First-principles data

| Formula | Case | Method | Remark | Mean ICOHP of the intact back bonds to Mo, O before the modification (surface Mo bonded to 1 Cl of the added atoms) [eV] | Mean ICOHP of the intact back bonds to Mo, O after the modification (surface Mo bonded to 1 Cl of the added atoms) [eV] |
|---|---|---|---|---|---|
| Mo(110), with half a layer of O in threefold hollows (2×1), after adsorbing 10.7 Cl per nm² | 1.12 nm² cell | r2SCAN+rVV10 | a rebuilt layer, which a real surface needn't reach; from a provisional projection | -2.33 | -2.33 |